When Cs3Nb(O2)4 in I-42m is calculated with r2SCAN+rVV10, the energy of formation is -1.60 eV per atom. When CaPdSi in P2_13 is calculated with DFT-r2SCAN, the energy of formation is -0.78 eV per atom. We ran DFT-r2SCAN on LiTiIr2 in Cmcm and found that its energy of formation is -0.67 eV per atom. When ordered Rb0.5Li0.5SnP in P-3m1 is calculated with optB88-vdW, the energy of formation is -0.35 eV per atom. When Cd3(BO3)As in P6_3/mmc is calculated with DFT-r2SCAN, the energy of formation is -1.26 eV per atom. Experiment gives TiB2 (P6/mmm) a formation enthalpy of -72 kcal/mol (298 K). We ran DFT-r2SCAN on AlB2-type titanium diboride and found that its energy of formation is -1.12 eV per atom. We ran HSE06+D3 on NbSeBr in R3m and found that its energy of formation is -1.05 eV per atom. We ran rev-vdW-DF2 on PbSc2Br6Cl2 in P2 and found that its energy of formation is -1.62 eV per atom. When sodium tetrafluoroaluminate in C2/m is calculated with DFT-r2SCAN, the energy of formation is -3.58 eV per atom. We ran DFT-r2SCAN on CaLaRu4Si4 in P4/mmm and found that its energy of formation is -0.86 eV per atom. When Mg2AsI in R-3m is calculated with DFT-r2SCAN, the energy of formation is -0.93 eV per atom. We ran DFT-HSE06 on SrZn3Te4 in I-42m and found that its energy of formation is -0.80 eV per atom. We ran optB86b-vdW on L-antimony(III) oxyfluoride and found that its energy of formation is -1.84 eV per atom. When LuHf2Ru3Si3 in Ama2 is calculated with r2SCAN+rVV10, the energy of formation is -0.97 eV per atom. We ran r2SCAN+rVV10 on LaBiTe in P4/nmm and found that its energy of formation is -1.43 eV per atom. We ran DFT-HSE06 on Rb2PbO3 in Cmc2_1 and found that its energy of formation is -1.15 eV per atom. When BiPdI in P2_13 is calculated with DFT-r2SCAN, the energy of formation is -0.15 eV per atom. We ran r2SCAN+rVV10 on TlYSe2 in P63/mmc and found that its energy of formation is -1.60 eV per atom. Experimentally, LiF (Fm-3m) has a formation enthalpy of -616 kJ/mol (298.15 K). We ran DFT-r2SCAN on LiF in P4/mmm and found that its energy of formation is -3.12 eV per atom. Experiment gives TeO2 (P41212) a formation enthalpy of -77.69 kcal/mol (298 K). We ran r2SCAN+rVV10 on tellurium dioxide in P2_12_12_1 (spin-paired calculation) and found that its energy of formation is -1.12 eV per atom. We ran DFT-PBEsol on SrPt2Si2 in I4/mmm and found that its energy of formation is -0.90 eV per atom. We ran r2SCAN+rVV10 on tantalum dioxide in P2_1/c and found that its energy of formation is -2.90 eV per atom. We ran DFT-r2SCAN on CsPt3Pb3 in R-3m and found that its energy of formation is -0.07 eV per atom. We ran DFT-r2SCAN on Li2SrSiO4 in P3121 and found that its energy of formation is -2.90 eV per atom.